At the HSE06 level, GaAl4PAs4(010) surface [Cm] (4.0 Å thick film) shows an electron affinity of 3.45 eV. According to HSE06, B-Ta2O5(001) surface [C2/c] (10.7 Å thick film) has an electron affinity of 4.93 eV. Experiment gives Ta2O5 (phase not stated) an electron affinity of 3.3 eV. At the PBEsol level, the (11-20) surface plane of barium molybdenum fluoride BaMoF6 [R-3m] (7.5 Å thick film) shows an electron affinity of 4.89 eV. According to r2SCAN, CsPO2H2(010) surface [Pnma] (9.9 Å thick film) has an electron affinity of 0.34 eV. According to HISS, double perovskite La2NiRuO6(010) surface (8.5 Å thick film) has an electron affinity of 3.33 eV. At the r2SCAN level, SnSiGe2(110) surface [Imm2] (film thickness: 7.8 Å, termination: H) shows an electron affinity of 3.19 eV. According to SG4, the (100) surface plane of rubidium silver bismuth chloride Rb2AgBiCl6 [I4/m] (3.7 Å thick film) has an electron affinity of 5.04 eV. According to SCAN, the (100) surface plane of cesium sodium mercury telluride CsNaHgTe2 [I-4m2] (11.9 Å thick film) has an electron affinity of 3.63 eV. According to r2SCAN, Mg2La2Sb2N(100) surface [I4/mmm] (9.1 Å thick film) has an electron affinity of 3.29 eV. At the PBEsol level, the (010) surface of Cs2PbZn2S4 [C2/m] (8.1 Å film) shows an electron affinity of 2.40 eV. At the HISS level, the (001) surface plane of hafnium titanium vanadium oxide HfTi2VO8 [Immm] (9.9 Å thick film) shows an electron affinity of 5.30 eV. According to HISS, the (010) surface plane of barium scandium gold selenide BaScAuSe3 [P2_1/m] (10.2 Å thick film) has an electron affinity of 3.51 eV.